First-principles data

formula	space group	case	functional	remark	result
indium gallium antimonide InGaSb2	Pmc2_1	(110) surface plane, 7.7 Å thick film	SevenNet-l3i5+D3(BJ) (machine-learned potential)	-	surface energy σ 0.50 J/m2
potassium niobium oxide KNbO3	P4mm	S_O (next to 2 Nb), substituted fraction x = 1/24	SevenNet-0 (machine-learned potential)	-	ΔE_sub 3.37 eV
strontium indium oxide Sr7In3O2	P2/m	neutral V_Sr (site 4 of 4), periodic cell with 24 atoms	r²SCAN	-	average outward relaxation of the first-neighbor shell around the defect 0.187 Å; displacement d_max of the most displaced host atom 0.458 Å
SrAg2Te2	C2/c	-	optPBE-vdW	doubtful: it includes the strain energy of another functional's geometry	formation energy per atom -0.69 eV per atom